Crystal, Functional, Shortest interatomic distance across the interface [Å], Interface dipole potential [eV]
ScSi(111) (Cmcm)/CaCd2As2(10-11) (P-3m1), r2SCAN+rVV10, 2.59, 0.621